DFT results

According to r²SCAN, the (001) surface of BaY4S6 (space group Cmcm) (ending in BaS over S and, on the other side, ending in S over Y) has an average surface formation energy of 0.67 J/m^2 and an isotropic part of the mean tensile surface stress of 0.1 N/m.

According to r²SCAN, the (10-11) surface of HfZrAu2Ga2 (space group P-6m2) (ending in Ga over Hf and, on the other side, ending in Au over Zr) has an average surface formation energy of 1.81 J/m^2 and an isotropic part of the mean tensile surface stress of 0.9 N/m.

According to r²SCAN, the (001) surface of Sr2IrSi3 (space group Fmmm) (ending in 2 Sr over 2 Si and, on the other side, ending in 2 Si over IrSi) has an average surface formation energy of 1.21 J/m^2 and an isotropic part of the mean tensile surface stress of -0.4 N/m.

At the r²SCAN level, the (100) surface plane of MgZrPt2 (space group Fm-3m) (terminated by MgZr over 2 Pt and, on the other side, terminated by 2 Pt over MgZr) shows an average surface formation energy of 2.05 J/m^2 and an isotropic part of the mean tensile surface stress of 1.5 N/m.